[r²SCAN ΔSCF on r²SCAN+rVV10 geometries] hydroxylated α-cristobalite SiO2(101) (single silanols, 4.9 OH/nm²), surface O atom (bonded to Si, and to Hf of the adsorbate; level with the adsorbate-free surface's top heavy atom; one of 2 alike) beside the adsorbed product of the step O-H* + O-Hf(NEtMe)3* → (O)2Hf(NEtMe)2* + HNEtMe (earlier: Hf(NEtMe)4 binds at O-H and loses NEtMe as HNEtMe), coverage 0.61 × 10¹⁴ cm⁻² (remark: its lab check passed, but had no case like this; the product may have lower forms): BE(O 1s) relative to E_vac of the surface prior to adsorption (single-line experimental calibration) = 536.96 eV, O 1s chemical shift referenced to the substrate's own O 1s line = -1.01 eV, O 1s core-level shift excluding final-state screening, relative to the same line of the substrate = -0.40 eV, screening component of the substrate-referenced oxygen 1s binding-energy shift = -0.61 eV
[PBEsol ΔSCF on r²SCAN+rVV10 geometries] Ru(0001), with a quarter layer of O in hcp hollows (2×2), O atom (bonded to H and C; donating 2 H bonds to O) of intact adsorbed acetylacetone (enol), coverage 0.99 per nm² (remark: its lab check passed, but had no case like this): O 1s XPS peak position on a Fermi-referenced binding-energy scale calibrated with one measured line = 533.08 eV